[r2SCAN meta-GGA] complex of one oxygen vacancy and 2 fluorine atoms near the interface of HfO₂ on GaN(0001), HfO₂/GaN interface #1 (Ga-polar, (0001)), 0.8 Å on the amorphous HfO₂ side (remark: one site in one model; includes a wider rearrangement of the stack; a lower structure may be missing; not checked against measurements): binding energy (positive if bound) relative to 2 separate atoms of interstitial F 4.2 Å into the amorphous HfO2 (Fermi level at the VBM of GaN) = 3.09 eV, binding energy (positive if bound) relative to 2 separate atoms of interstitial F 4.2 Å into the amorphous HfO2 (Fermi level at mid-gap of GaN) = 3.09 eV